NaCrSe2 in R-3m, -1.5% uniaxial strain along [1-100]
functional: GGA-PBEsol
maximum spin magnetic moment on a single atom: 2.785 Bohr magnetons
elastic strain energy: 1.394 meV/atom
σ_uniaxial (tensile > 0): -1.364 GPa
lab value: unstrained NaCrSe2 (R-3m): ordered moment 2.36 μB (for Cr, powder neutron diffraction)

TiSnPb2O6 in Pmm2
functional: GGA-PBEsol
conduction-band effective mass: 0.69 mₑ

Be2C in Fm-3m, -2.25% uniaxial strain along [111]
functional: GGA-PBE
hole eff. mass (directional harmonic avg.): 0.297 mₑ

Ta2LiAgO6 in Cmmm, under an applied pressure of 6 GPa
functional: PET-OMat-S+D3(BJ) (machine-learned potential)
volume per atom: 11.5 Å³ per atom

NbMo2S3Se3, sheet, +0.5% biaxial strain in its plane
functional: GGA-PBE
electronic density of states near the Fermi level (within about 0.2 eV): 0.389 states/eV per atom
elastic strain energy: 0.482 meV/atom
mean normal membrane stress (tension positive): 0.653 N/m

Zn2Mg2STe3 in Pm, (001) plane strained biaxially by +1.6%
functional: GGA-PBEsol
conduction-band effective mass: 0.12 mₑ

HfNb4C2N3 in R-3m
functional: GGA-PBEsol
electronic density of states near the Fermi level (within about 0.2 eV): 0.410 states/eV per atom

Co2BaSi2 in P2_1/c
functional: GGA-PBE
cell length a: 7.695 Å
unit-cell parameter b: 6.418 Å
c-axis length: 7.441 Å
angle β between the conventional lattice vectors a and c: 93.00 deg

Sn2Si3C4Ge in Cm, (001) plane strained biaxially by +1%
functional: r²SCAN
volume per atom: 14.8 Å³ per atom

Co2TaTiSi2 in Pmn2_1
functional: LDA
electronic density of states near the Fermi level (within about 0.4 eV): 0.643 states/eV per atom

Nb3HfN4 in P-6m2, (10-10) plane strained biaxially by -0.75%
functional: PET-OMAD-S (machine-learned potential)
elastic strain energy: 1.974 meV/atom
average in-plane stress (σxx + σyy)/2 (tensile > 0): -3.973 GPa

MoMnS3 in P2_1/m
functional: GGA-PBEsol
remark: not the ground state
magnetic moment: 0.37 μB/atom

orthorhombic perovskite PbBaO3, [100] axis strained by -1.5%, remaining dimensions unchanged
functional: GGA-PBE
remark: doubtful: the gap is so narrow that the bands may be inverted
hole eff. mass (directional harmonic avg.): 1.230 mₑ

fluorite-type Al2Cu in Fm-3m
functional: GGA-PBE
formation energy per atom: -0.18 eV/atom
lab value: Al2Cu (θ, I4/mcm): formation enthalpy -40.2 kJ/mol

Ti4CN3 in Cmmm, -0.5% biaxial strain in the (100) plane
functional: GGA-PBE
electronic density of states near the Fermi level (within about 0.2 eV): 0.365 states/eV per atom
elastic strain energy: 0.953 meV/atom
average in-plane stress (σxx + σyy)/2 (tensile > 0): -3.038 GPa

CdHgSTe in R3m
functional: SevenNet-0 (machine-learned potential)
formation energy per atom: -0.34 eV/atom